Calculations on Cs3TeO4F (No. 215) with r²SCAN+D4 yield a static dielectric constant of 7. Calculations on Mg2CdHgSe4 (Pm) (+1.5% biaxial strain in the (100) plane) with LDA yield a calculated band gap of 0.7 eV.